First-principles data

crystal, system, theory, result
gaseous SbH2I, name: dihydridoiodoantimony, ωB97X-D3(BJ), Sb-H distance (center to ligand) 1.701 Å; Sb-I distance 2.677 Å; H-Sb-H angle 91 degrees; smallest H-Sb-I angle 94 degrees; largest H-Sb-I angle 95 degrees
gaseous SbHMe, name: hydrido(methyl)antimony, ωB97X-D3(BJ), Sb-H distance (center to ligand) 1.707 Å; Sb-C distance 2.151 Å; C-Sb-H angle 93 degrees
gaseous SbH2(SH), name: dihydrido(sulfanyl)antimony, ωB97X-D3(BJ), Sb-H distance (center to ligand) 1.701 Å; Sb-S distance 2.404 Å; H-Sb-H angle 91 degrees; H-Sb-S angle 95 degrees
gaseous SbH2(NMe2)⁺, "doublet, cation of: (dimethylamido)dihydridoantimony", ωB97X-D3(BJ), Sb-H distance (center to ligand) 1.695 Å; Sb-N distance 2.113 Å; H-Sb-H angle 94 degrees; H-Sb-N angle 90 degrees